Calculated properties

r²SCAN predicts that Au4SrGe3 in P4/mmm, tetragonal has a states at the Fermi level of 0.34 per eV per atom. r²SCAN predicts that SnTa2Ti in P4/mmm, tetragonal has a permittivity at 633 nm (ε1) of 0.27 and a permittivity at 633 nm (ε2) of 25. r²SCAN gives post-spinel Ru2NaO4 a mean Bader charge (Na) of 0.88 e, a mean Bader charge (Ru) of 1.66 e and a mean Bader charge (O) of -1.05 e. r2SCAN+rVV10 predicts that C9H10ClNO3S in P-1, triclinic has an electron mass (at 16° from [011]) of 2.5 m_e and an electron mass (at 4° from [01−1]) of 4.9 m_e.